GAM predicts that In3Au4Zn in P4/mmm has an E_f of -0.11 eV per atom.

PET-OMAD-S (machine-learned potential) predicts that Ga2AlP2As in Cm has an E_f of -0.42 eV per atom.

DFT-PBEsol predicts that tetragonal YCuRh2C in P4/mmm, #123 has an E_f of -0.24 eV per atom.

DFT-PBEsol predicts that tetragonal NbCdGa2 in P4/mmm, #123 has an E_f of -0.10 eV per atom.

DFT-PBEsol gives monoclinic Rb2Li2PtO4 in C2/m, #12 an E_f of -1.35 eV per atom.

MS-B86bl gives HfTaZnGa in I-4m2 an E_f of -0.23 eV per atom.

LDA+SOC predicts that Ti2Cd in I4/mmm has an E_f of -0.12 eV per atom.

DFT-HSE06 predicts that cubic Ta3Pd in Pm-3n, #223 has an E_f of -0.21 eV per atom.